When Mg substitution for Co at the Σ11 (113)[1-10] symmetric tilt GB in fluorite CoSi2 (one solute atom per 0.94 nm²) is calculated with RPBE (remark: not checked against measurements), the ΔE_seg for the lowest-energy segregation site, bulk CoSi2 substitutional reference (negative = attractive) is -2.22 eV.